DFT results

Formula  System  Theory  Remark  non-dissociative adsorption energy (negative if bound) [eV]
SiOCH model surface of methylated a-SiO2 (2.8 Si-CH3/nm², 1.4 OH/nm²)  tetrakis(dimethylamido)hafnium adsorbed, A = 1.45 nm² per cell  rev-vdW-DF2//r2SCAN+rVV10  not checked against measurements; one patch of a glass that a learned potential made; the slab may have a lower form  -1.01
amorphous Si3N4 with 4.3 NH2 and 4.3 NH per nm²  MoO2Br2 adsorbed on a full inhibitor layer of acetylacetone (enol) (bound by Hacac + NH2* → C5H7O2* + NH3; 3.4 per nm²), less one molecule per cell,, 1.16 nm² cell  rev-vdW-DF2//r2SCAN+rVV10  not checked against measurements; one patch of a glass that a learned potential made; the slab has a lower form  -0.80
W (110), bare  (cyclopentadienyl)tris(dimethylamido)hafnium adsorbed on a full inhibitor layer of N,N-dimethylaniline (bound by PhNMe2 → C8H10N* + ½ H2; 2.0 per nm²), A = 1.48 nm² per cell  rev-vdW-DF2//r2SCAN+rVV10  not checked against measurements  -0.81
Ru (0001), bare  trimethylaluminium adsorbed on a full inhibitor layer of acetic acid (bound by AcOH → C2H3O2* + ½ H2; 7.6 per nm²), less one molecule per cell,, A = 1.57 nm² per cell  rev-vdW-DF2//r2SCAN+rVV10  not checked against measurements; the inhibitors move aside, over an unknown barrier  -0.54